Calculations on Co(0001) (FM state) with Zr on one Co site 1.9 Å deep with RPBE on rescaled rev-vdW-DF2 geometries (remark: the same calculation in rev-vdW-DF2 missed its lab check on pure metals) yield a Zr-for-Co substitutional energy E_subst (reference states: pure solid Zr, pure ferromagnetic solid Co) of 0.24 eV and a segregation energy E_seg with respect to the same type of site at a depth of 4.0 Å (negative if this site is favoured) of -0.09 eV.